Calculated properties

Al4As3Sb in R3m, at 8 GPa; DFT (LDA); volume 21.6 Å³/atom